r2SCAN meta-GGA run on tetragonal CoMgLi2N2 (No. 122) finished: ρ_calc = 3.59 g cm⁻³, signed distance to the hull of all other phases (positive above) = 97 meV per atom, cohesive energy E_c = 3.62 eV atom⁻¹
r2SCAN meta-GGA run on orthorhombic Ni5CaSi3 (No. 63) finished: ρ_calc = 5.67 g cm⁻³, signed distance to the hull of all other phases (positive above) = -30 meV per atom, cohesive energy E_c = 4.97 eV atom⁻¹, density of states at the Fermi energy = 0.43 per eV per atom
r2SCAN meta-GGA run on tetragonal Co4YB4 (No. 86) finished: ρ_calc = 6.79 g cm⁻³, signed distance to the hull of all other phases (positive above) = -21 meV per atom, cohesive energy E_c = 5.75 eV atom⁻¹, density of states at the Fermi energy = 0.35 per eV per atom
r2SCAN+rVV10 run on FeClF (Pmmn) finished: ρ_calc = 3.48 g cm⁻³, cohesive energy E_c = 4.08 eV atom⁻¹
r2SCAN meta-GGA run on rhombohedral GaGdF6 (No. 148) finished: ρ_calc = 4.70 g cm⁻³, signed distance to the hull of all other phases (positive above) = 56 meV per atom, cohesive energy E_c = 5.12 eV atom⁻¹
DFT (PBE) run on orthorhombic RbSb (No. 19) finished: ρ_calc = 3.83 g cm⁻³, signed distance to the hull of all other phases (positive above) = -36 meV per atom, cohesive energy E_c = 2.17 eV atom⁻¹; vs measured: density = 4.08 g/cm³ (X-ray)
r2SCAN meta-GGA run on hexagonal Mo3P4 (No. 187) finished: ρ_calc = 6.43 g cm⁻³, signed distance to the hull of all other phases (positive above) = 12 meV per atom, cohesive energy E_c = 4.98 eV atom⁻¹, density of states at the Fermi energy = 0.27 per eV per atom
r2SCAN meta-GGA run on cubic RhLaSi (No. 198) finished: ρ_calc = 6.86 g cm⁻³, signed distance to the hull of all other phases (positive above) = -35 meV per atom, cohesive energy E_c = 5.73 eV atom⁻¹, density of states at the Fermi energy = 0.31 per eV per atom
r2SCAN+U+rVV10 run on triclinic LiMnO2 (lithium manganese(III) oxide) (No. 2) finished: ρ_calc = 3.77 g cm⁻³, signed distance to the hull of all other phases (positive above) = 106 meV per atom; vs measured: LiMnO2 (orthorhombic, Pmmn): density = 4.2 g/cm³
r2SCAN meta-GGA run on tetragonal CuRh5Sc2B2 (No. 139) finished: ρ_calc = 8.46 g cm⁻³, signed distance to the hull of all other phases (positive above) = 17 meV per atom, cohesive energy E_c = 5.87 eV atom⁻¹, density of states at the Fermi energy = 0.12 per eV per atom
r2SCAN meta-GGA run on monoclinic RuTlLi4O6 (No. 5) finished: ρ_calc = 5.80 g cm⁻³, cohesive energy E_c = 4.23 eV atom⁻¹
r2SCAN meta-GGA run on orthorhombic Ir6Mn6Tc (No. 71) finished: ρ_calc = 14.65 g cm⁻³, signed distance to the hull of all other phases (positive above) = 41 meV per atom, cohesive energy E_c = 5.66 eV atom⁻¹, density of states at the Fermi energy = 0.57 per eV per atom
r2SCAN+rVV10 run on monoclinic VNaRbSe3 (No. 15) finished: ρ_calc = 3.92 g cm⁻³, signed distance to the hull of all other phases (positive above) = 38 meV per atom, cohesive energy E_c = 3.65 eV atom⁻¹
r2SCAN+rVV10 run on trigonal ThSrBr6 (No. 163) finished: ρ_calc = 4.26 g cm⁻³, signed distance to the hull of all other phases (positive above) = 63 meV per atom, cohesive energy E_c = 4.24 eV atom⁻¹
r2SCAN+rVV10 run on trigonal ZrSeS (No. 164) finished: ρ_calc = 4.63 g cm⁻³, signed distance to the hull of all other phases (positive above) = 6 meV per atom, cohesive energy E_c = 5.60 eV atom⁻¹
r2SCAN+rVV10 run on tetragonal MnClF2 (No. 123) finished: ρ_calc = 3.13 g cm⁻³, signed distance to the hull of all other phases (positive above) = 57 meV per atom, cohesive energy E_c = 3.96 eV atom⁻¹, density of states at the Fermi energy = 0.14 per eV per atom